Calculated properties

- ludwigite-type Ni2MnO2(BO3): r2SCAN+U magnetic moment 0.00 μB per atom
- CdCrPuO6 [P-31c]: r2SCAN+U sizes of spin moments (with spin-orbit coupling, Cr) 2.27 μB, sizes of spin moments (with spin-orbit coupling, Pu) 1.44 μB, net spin moment (with spin-orbit coupling) 3.93 μB per formula unit